Computed values

| crystal | symmetry | case | functional | DOS within ~0.4 eV of EF [states/eV per atom] |
|---|---|---|---|---|
| Ti5W3CN3 | Imm2, orthorhombic | at 2 GPa | r2SCAN | 0.578 |
| Ti15In6Bi2As | Fmmm, orthorhombic | - | r2SCAN | 0.823 |